tungstia [P21/c, #14], strontium atom occupying a tungsten lattice site (Sr_W)
functional: DD-RSH-CAM
nearest-neighbor Sr-O distance (charge state +4): 2.37 Å
off-centre displacement of the Sr atom at charge +4: 0.42 Å
nearest-neighbor Sr-O distance (charge state +2): 2.31 Å
off-centre displacement of the Sr atom at charge +2: 0.36 Å
nearest-neighbor Sr-O distance (charge state 0): 2.31 Å
off-centre displacement of the Sr atom at charge 0: 0.33 Å

zircon-type hafnium(IV) silicate, strontium atom occupying a silicon lattice site (Sr_Si)
functional: r²SCAN
remark: this charge state isn't settled
nearest-neighbor Sr-O distance (charge state +1): 2.25 Å
off-centre displacement of the Sr atom at charge +1: 0.82 Å
nearest-neighbor Sr-O distance (charge state 0): 2.19 Å
off-centre displacement of the Sr atom at charge 0: 0.80 Å
nearest-neighbor Sr-O distance (charge state -1): 2.15 Å
off-centre displacement of the Sr atom at charge -1: 0.79 Å